DFT results

crystal, space group, functional, calculated smallest direct gap [eV]
Ga2S2ClI, "Pmm2, orthorhombic", r²SCANh, 1.664